Calculated properties

Task: estimate the a learned potential, in random cells that it relaxed and DFT didn't result for Cd4TeS3 (Pmn21) (pair: S Te).
Answer: MLIP ordering energy (MLIP-relaxed cells, no DFT relaxation) 7 meV atom⁻¹